Calculated properties

Q: What does a mean-field microkinetic model on r²SCAN+rVV10//rev-vdW-DF2 (worse than guessing on published processes) give for two-step thermal ALD of Mo on Mo(110) (first CpMo(CO)2(NO), then (CH3)2NNH2) (doses: 10 Pa for 2 s then 100 Pa for 10 s, with 5 s purges) (remark: this model missed its lab check; the model has no sink for the precursor's carbon, so any that stays limits growth; no growth of Mo, with solid C favoured; that may be false, as this functional puts deposition too far uphill)?
A: The net Mo deposition per ALD cycle at 100 °C is 0.00 atoms/nm², the net Mo deposition per ALD cycle at 200 °C is 0.00 atoms/nm², the net Mo deposition per ALD cycle at 300 °C is 0.00 atoms/nm² and the net Mo deposition per ALD cycle at 400 °C is 0.00 atoms/nm².

Q: What does harmonic transition-state theory on rev-vdW-DF2 give for the loss of one H atom from adsorbed C2H2 to the Hf/N-terminated HfN(100) surface, leaving CHC* and H* (remark: this method missed its lab check on barriers)?
A: The log10 of the reactive sticking coefficient at 300 °C is 0.0.

Q: What does HSE06-D3(BJ)//r²SCAN+rVV10 with a CCSD(T) cluster correction give for the etch step (*Si)2(*SiH)CH + HCl(g) → (*Si)2CH2 + *SiHCl (HCl breaking the C-Si dimer bond; C in place of the reacting Si atom) on silicon (100) surface in the 2×1 reconstruction with one hydrogen atom at each end of every dimer (1.18 nm² cell) (remark: not checked against measurements)?
A: The binding energy of the reactant to the surface (negative if bound) is -0.27 eV and the ΔE (separated reactants → product) is -1.81 eV.

Task: estimate the r²SCAN+SOC + Boltzmann transport with a constant mean free path result for RuTaTe4 (space group Pmn2_1) (r2SCAN structure, axes a < b < c) (remark: the same calculation in r2SCAN missed its lab check; without dispersion, so weakly bound layers or chains may lie too far apart; a component's sign depends on the scattering that is assumed; so anisotropic that a polycrystal's value can lie far from the mean).
Answer: ordinary R_H at 295 K (H ∥ a, low-field limit, negative if electron-like) 36.8 ×10⁻¹⁰ m³/C, ordinary R_H at 295 K (H ∥ b, low-field limit, negative if electron-like) 3.96 ×10⁻¹⁰ m³/C, ordinary Hall coefficient R_0 in the low-field limit (T = 295 K, H ∥ c, negative for electrons) 6.42 ×10⁻¹⁰ m³/C and ordinary Hall coefficient R_0 in the weak-field limit at 295 K, averaged over directions (negative for electron-like carriers) 15.7 ×10⁻¹⁰ m³/C

Q: What does r²SCAN+rVV10 give for As substituting for Si at the coincidence interface of C54 TiSi2(001) with two sheets of graphene (one solute atom per 0.59 nm², matched at 1:4 surface cells, rotated by 0.1°, graphene strained by -2.8% and -3.4%, with a the shortest axis and c the longest) (remark: not checked against measurements; an idealized interface, with no sites tried inside the graphene)?
A: The segregation energy at the most stable site, relative to a substitutional site in bulk TiSi2 (negative = favorable segregation) is -0.90 eV.

Task: estimate the ωB97M-V//r²SCAN+rVV10 result for the etch step *Zn + *SH + HBr(g) → *Zn-Br + H2S(g) (HBr turning SH into H2S) on zinc-blende ZnS(110), with one H2S for each top Zn, a third of them split into SH and H (1.22 nm² cell) (remark: not checked against measurements; a barrierless path may exist; the product is barely a minimum; the reference surface relaxed to a lower form; the saddle covers only part of the step).
Answer: reverse activation barrier relative to the adsorbed products 0.03 eV

Q: What does transition-state theory on rev-vdW-DF2//r²SCAN+rVV10 (no better than guessing on published processes) give for the initial uptake of tricarbonyl(1,3-cyclohexadiene)ruthenium after the inhibitor butanethiol (100 Pa; a full layer wherever it stays) on bare TiN(100) versus amorphous SiO2 with 4.1 OH per nm² (precursor at 10 Pa) (remark: this method missed its lab check on sticking probabilities; first steps on ideal surfaces, not a film's selectivity; one patch of a glass that a learned potential made; the limits are for a further step that takes 1 s or no time; the slab has a lower form; this approach missed its lab check on selectivity; uptake on SiO2 may be too low; uptake on TiN(100) is rough)?
A: The lower-bound estimate of the decadic logarithm of the uptake-rate ratio of TiN(100) to SiO2 at 150 °C is -63.1, the lower-bound estimate of the decadic logarithm of the uptake-rate ratio of TiN(100) to SiO2 at 250 °C is -51.1, the lower-bound estimate of the decadic logarithm of the uptake-rate ratio of TiN(100) to SiO2 at 350 °C is -42.9, the upper bound of the log10 uptake-rate ratio of TiN(100) to SiO2 at 150 °C is -53.7, the upper bound of the log10 uptake-rate ratio of TiN(100) to SiO2 at 250 °C is -41.7 and the upper bound of the log10 uptake-rate ratio of TiN(100) to SiO2 at 350 °C is -35.2.

Task: estimate the rev-vdW-DF2 result for the reaction 3 Mo(CO)6(g) + 2 SiH2I2(g) → Mo3Si(s) + SiI4(g) + 18 CO(g) + 2 H2(g) (remark: this method missed its lab check, putting depositions too far uphill).
Answer: ΔE_el for the reaction 13.80 eV, reaction free energy at 200 °C with each gas at 1 bar 2.19 eV, reaction free energy at 300 °C with each gas at 1 bar -0.01 eV and reaction free energy at 400 °C with each gas at 1 bar -2.18 eV

Q: What does PBEsol on r²SCAN+rVV10 geometries give for an O vacancy at the 180° domain boundary on the (010) plane in polar Pca2₁ Hf0.5Zr0.5O2 (with the tetragonal pattern kept and the polar layers in register, cations ordered in planes that alternate along c, at +1% biaxial strain across the polar axis, charge +2, defect at (0.25, 0.75, 0.25) of the non-polar parent's cell, 3-fold O site, one defect per 53 Å² of wall, wall moving with oxygen staying in its cation tetrahedron) (remark: not checked against measurements; the periodic cell distorts the wall's potential step; the wall slides freely from some places; uncorrected for its images' field, which can attract the wall)?
A: The ΔE_barrier for the DW to pass the defect, overall, easier direction is 0.664 eV and the overall migration barrier of the domain wall past the defect in the harder direction is 0.671 eV.

Task: estimate the HSE06-D3(BJ) on r²SCAN+rVV10 geometries result for one CO molecule on free-standing monolayer h-BN with a ten-atom hole (two fused rings) whose 8 rim atoms each carry one H (the relaxed defect's two sides differ, and one is called the upper, at the transition state for passing through).
Answer: theoretical HOMO–LUMO gap at the Γ point in a periodic sheet of 94 atoms 4.81 eV

Task: estimate the HSE06 (partly with r²SCAN force constants) + T-matrix and Boltzmann transport result for oxygen on the nitrogen site (O_N) in wurtzite gallium nitride (space group P6_3mc) (charge +1, no free-carrier scattering, 1e20 defects/cm³) (remark: the same calculation in r2SCAN missed its lab check on dopants that give free carriers).
Answer: mean phonon-defect scattering rate at 1 THz (mass perturbation only) 3.4e-05 ns⁻¹, mean phonon-defect scattering rate at 1.5 THz (mass perturbation only) 0.00017 ns⁻¹, mean phonon-defect scattering rate at 2 THz (mass perturbation only) 0.00053 ns⁻¹, mean phonon-defect scattering rate at 3 THz (mass perturbation only) 0.0026 ns⁻¹, mean phonon-defect scattering rate at 4 THz (mass perturbation only) 0.0095 ns⁻¹ and mean phonon-defect scattering rate at 6 THz (mass perturbation only) 0.016 ns⁻¹

Task: estimate the r2SCAN result for monoclinic ZrO2, space group P21/c, with Ba on 3.12% and Nb on 6.25% of cation sites (stress-free, one quasi-random Zr29Nb2BaO64 cell) (remark: not checked against measurements).
Answer: shortest pseudocubic lattice parameter 5.166 Å, b_pc (a_pc ≤ b_pc ≤ c_pc) 5.242 Å and longest pseudocubic lattice parameter 5.327 Å

Q: What does rev-vdW-DF2 on r²SCAN+rVV10 geometries give for single lithium adatom on suspended monolayer MoS2 (1H polytype) without defects (remark: not checked against measurements)?
A: The activation energy for penetration of the sheet from the site where it lands is 4.39 eV.

Task: estimate the r²SCAN+rVV10 result for AlMe2Cl adsorbed on bare hexagonal La2O3(0001) (coverage 0.83 per nm², intact).
Answer: q_ads (Bader, net) 0.02 e and E_vac(after adsorption) − E_vac(before adsorption) 0.65 eV

Q: What does transition-state theory on rev-vdW-DF2//r²SCAN+rVV10 give for the reaction Hf(MeCp)2Me(OMe) → Hf(MeCp)2(OMe)* + Me* (Hf(MeCp)2Me(OMe) = methoxo(methyl)bis(methylcyclopentadienyl)hafnium) at a full inhibitor layer of acetylacetone (enol) (bound by Hacac → C5H7O2* + ½ H2; 2.7 per nm²), less one molecule per cell, on clean copper (111) surface (1.48 nm² cell, gas at 10 Pa) (remark: not checked against measurements; a lower path may exist; from a constrained structure, not a true saddle; the inhibitors move aside, over an unknown barrier; with estimated vibrations)?
A: The Arrhenius activation energy of the reaction from the adsorbed state at 250 °C is 1.48 eV, the log k (base 10, k in s⁻¹) for the surface reaction from the adsorbed state at 250 °C is -2.7, the log10 of the reverse rate constant in s⁻¹ at 250 °C is 4.6 and the base-10 logarithm of the per-site forward rate in s⁻¹ at 250 °C, assuming no reverse reaction is -9.2.

Q: What does r²SCAN+rVV10 give for the reaction Si-N + HCl → Si-Cl + H-N of one molecule with one Si-N bond in amorphous SiOCN with 11% H (modelled as Si40O40N18C10H14) (at one 1.69 Å bond picked for a low transition state, with the attacked Si bonded to 2 O and 2 N, and the leaving N to 1 H and 2 Si at angles of 117° and 135° to the bond) (remark: the glass is a bond-switching model)?
A: The ZPE(pre-reaction complex) − ZPE(free molecule) − ZPE(empty glass) is 0.05 eV.

Q: What does CCSD(T)//ωB97X-D3(BJ) give for the gas-phase DEA pathway of ScCl2(NCO) with ScCl2⁻ as the ionic fragment and NCO as the neutral fragment (remark: not checked against measurements; spin-contaminated)?
A: The thermochemical threshold at 0 K is 3.85 eV.

Q: What does LAK on r²SCAN geometries give for an H atom (neighbours Ga at 1.69 Å (which has 4 O), Ga at 1.93 Å (3 O), Ga at 2.06 Å (3 O); nearest O at 2.42 and 2.46 Å) at an O vacancy holding one H (charge 0; as H on metal; the missing O was bonded to 3 Ga; nearest metals Ga at 1.6 Å, Ga at 1.8 Å, Ga at 2.0 Å, Ga at 3.2 Å and Ga at 3.4 Å) in Ga2O3 in the amorphous phase (remark: a learned potential made the glass; this form is never the stable one in HSE06)?
A: The s-projected atomic spin population (PAW sphere) is 0.032 electrons.

Q: What does HSE06 on r²SCAN geometries give for an O atom (bonded to 2 In and 2 Zn; to 1 In and 2 Zn without the defect; 3.88 Å from the defect) at interstitial H (charge -1; as a hydroxyl; nearest metals Zn at 2.5 Å, Zn at 2.6 Å, In at 2.7 Å, In at 2.9 Å and Zn at 2.9 Å) in a-In–Ga–Zn–O with cation ratio In:Ga:Zn = 2:1:3 (remark: such values missed their lab check; a learned potential made the glass; it may ionize in a larger cell; metals trap two of the electrons, and in HSE06 such forms are almost never as stable as charge +1)?
A: The oxygen-17 quadrupolar coupling C_Q is -2.34 MHz.

Task: estimate the ωB97M-V//PBE0-D3(BJ) result for the gas-phase reaction CF4 → CF3 + F.
Answer: ΔH_rxn at 298 K 544.7 kJ mol⁻¹

Task: estimate the r²SCAN+rVV10 result for the reconstructed fluorinated monoclinic ZrO2(-111) surface bearing F, after replacement of 0.8 O atoms per nm² with 2 F each (1.33 nm² cell) (remark: a rebuilt layer, which a real surface needn't reach).
Answer: valence band maximum of the slab's upper half relative to vacuum -9.58 eV and CBM of the slab's upper half vs. vacuum -4.27 eV

Q: What does transition-state theory on r²SCAN+rVV10 give for MoF6 adsorbed on amorphous WO3 with 4.1 × 10¹⁴ OH/cm² (model of W native oxide) (1.46 nm² cell, gas at 10 Pa) (remark: not checked against measurements; one patch of a glass that a learned potential made)?
A: The log10 of the equilibrium site occupancy (fraction of sites) by the intact molecule at 250 °C, neglecting reactions is -7.1.

Q: What does r²SCAN + Boltzmann transport with a constant mean free path give for AgTi2 (space group I4/mmm) (r2SCAN structure) (remark: not checked against measurements)?
A: The three-axis average of the transverse orbital MR at a field-mean free path product of 100 T nm is 0.30 %, the three-axis average of the transverse orbital MR at a field-mean free path product of 1000 T nm is 15 %, the longitudinal orbital magnetoresistance Δρ/ρ at Bℓ = 100 T nm, averaged over three axes is 0.21 % and the longitudinal orbital magnetoresistance Δρ/ρ at Bℓ = 1000 T nm, averaged over three axes is 11 %.

Q: What does r²SCAN+rVV10 give for a surface W atom (bonded to 10 W, and to S of the adsorbate; level with the adsorbate-free surface's top heavy atom; one of 2 alike) beside reacted SF6 (split into FS (on W) and 5 × F (on W)) on adsorbate-free W(110) (coverage 0.88 per nm²) (remark: other products may be lower)?
A: The length of the shortest tungsten–tungsten bond is 2.66 Å, the longest W-W bond distance is 3.18 Å and the bond length between surface W and adsorbate S is 2.40 Å.